[r²SCAN with the gap of HSE06, with independent particles] high-temperature clinoenstatite (magnesium metasilicate) [C2/c]: film extinction coefficient at 193 nm = 0.00, film n at 193 nm = 1.76
[r²SCAN, with independent particles] Gd3Tl7 [Cmmm]: film extinction coefficient at 193 nm = 1.91, film n at 193 nm = 0.81, thickness for OD 3 at 193 nm = 60 nm
[r²SCAN, with independent particles] Hf4ZrN6 [Cmcm]: film extinction coefficient at 193 nm = 1.57, film n at 193 nm = 2.66, thickness for OD 3 at 193 nm = 65 nm
[r²SCAN+rVV10, with independent particles] SrMgIn2 [Cmcm]: film extinction coefficient at 193 nm = 1.67, film n at 193 nm = 0.54, thickness for OD 3 at 193 nm = 70 nm
[r²SCAN+D4, with independent particles] Bi4GeS4 [P-3m1]: film extinction coefficient at 193 nm = 1.62, film n at 193 nm = 0.75
[r²SCAN, with independent particles] Mn3Pd20P6 [Fm-3m]: film extinction coefficient at 193 nm = 1.43, film n at 193 nm = 1.51
[r²SCAN, with independent particles] BiPdSe [P2_13]: film extinction coefficient at 193 nm = 1.54, film n at 193 nm = 1.53, thickness for OD 3 at 193 nm = 71 nm
[r²SCAN, with independent particles] TbCr6Ge6 [Amm2]: film extinction coefficient at 193 nm = 2.52, film n at 193 nm = 1.56
[r²SCAN, with independent particles] Sr3Bi2O [Cmcm]: film extinction coefficient at 193 nm = 1.56, film n at 193 nm = 1.13
[r²SCAN, with independent particles] Mn7Pd9 [I4/mmm]: film extinction coefficient at 193 nm = 1.81, film n at 193 nm = 1.07
[r²SCAN, with independent particles] GdIrGa5 [P4/mmm]: film extinction coefficient at 193 nm = 2.10, film n at 193 nm = 1.37, thickness for OD 3 at 193 nm = 52 nm
[r²SCAN with the gap of HSE06, with independent particles] hafnium oxysulfide [P2_13]: film extinction coefficient at 193 nm = 1.80, film n at 193 nm = 3.02